Computed values

crystal	symmetry	system	method	remark	calculated band-gap energy [eV]	lab value
tetragonal Sc3Zr	P4/mmm, tetragonal	(110) slab, 11.3 Å thick film	r2SCAN meta-GGA	-	0.0	-
LiAg3Pb4Te4F4	I-42m	-	r2SCAN meta-GGA	-	1.2	-
triclinic InClBr2	P1, triclinic	nanosheet, 2-layer-thick film	HSE06+D3	-	4.3	-
orthorhombic SrMg5In6	Cmmm, orthorhombic	-	HSE06 hybrid DFT	-	0.0	-
tetragonal HfTiNbSn	P4mm, tetragonal	(110) slab, 7.4 Å thick film	HSE06 hybrid DFT	-	0.0	-
rhombohedral LiInSe2 (lithium indium selenide)	R-3m, rhombohedral	(10-10) slab, 11.2 Å thick film	HISS	-	0.0	bulk LiInSe2 (orthorhombic, Pna21): band gap 2.86 eV (direct)
orthorhombic InGa2Sb3	C2221, orthorhombic	(010) slab, 9.4 Å thick film	HSE06 hybrid DFT	-	0.0	-
rhombohedral SnHgSe2	R3m, rhombohedral	nanosheet, 3-layer-thick film	HSE06 hybrid DFT	doubtful: the run may have ended in a false, metastable or unconverged electronic or spin state	0.3	-
hexagonal ScAuIn	P63/mmc, hexagonal	(11-20) slab, 9.5 Å thick film	HSE06 hybrid DFT	-	0.0	-
orthorhombic AuInSe2	Fmm2, orthorhombic	-	WC	-	1.6	-
Au2Cu	I4/mmm	(001) surface, 22.9 Å film	DFT-LDA	-	0.0	-
triclinic Na2Li4W3O12	P-1, triclinic	-	evGW@r2SCAN	doubtful: the k-mesh, or the interpolation on it, may be too coarse	7.8	-
hexagonal Y3PdIn2Al3	P-62m, hexagonal	(10-10) slab, 6.2 Å thick film	r2SCAN meta-GGA	-	0.0	-
tetragonal TaNb2Mo5	I4/mmm, tetragonal	(100) slab, 6.7 Å thick film	HSE06 hybrid DFT	-	0.0	-
hexagonal WTe2 (tungsten telluride)	P-6m2, hexagonal	nanosheet, 3-layer-thick film	HSE06 hybrid DFT	-	1.4	WTe2 (1T', 6-layer polytype): band gap 0.06 eV (quantum spin Hall monolayer on bilayer graphene/6H-SiC, scanning tunneling spectroscopy)
InSn2Te3	P-3m1	(11-20) surface, 6.6 Å film	HSE06 hybrid DFT	-	0.0	-
hexagonal AlB2 (aluminum diboride)	P6/mmm, hexagonal	(10-11) slab, 18.3 Å thick film	HSE06 hybrid DFT	-	0.0	-
triclinic MgGaAlS3Te	P1, triclinic	-	HSE06 hybrid DFT	-	3.2	-
orthorhombic K2MgH3F	Immm, orthorhombic	(010) slab, 10.1 Å thick film	DFT (PBEsol)	-	2.6	-
orthorhombic WMoS3Se	Pmc21, orthorhombic	-	rVV10	-	0.8	-
BaSrCuGe	-	(11-20)-cut slab, thickness ≈ 9 Å, indices referred to the ordered cell, La substituted for the outermost Ba	DFT (PBEsol)	-	0.0	-
orthorhombic KCNS	-	(010) slab, 6.6 Å thick film	HSE06@PBE	-	5.5	-
tetragonal TaCo4Ga3	I4/mmm, tetragonal	(100) slab, 6.1 Å thick film	r2SCAN+rVV10	-	0.0	-
monoclinic Cu4Ag4Al	Cm, monoclinic	-	DFT-LDA	-	0.0	-